DFT results

| crystal | space group | functional | result |
|---|---|---|---|
| Cu3 Pu2 Rh1 | R-3m | r2SCAN | sizes of spin moments (with spin-orbit coupling, Pu) 4.68 μB |
| K3CmAs2S8 | C2/c | r2SCAN+rVV10 | sizes of spin moments (with spin-orbit coupling, Cm) 6.56 μB; net spin moment (with spin-orbit coupling) 6.84 μB per formula unit |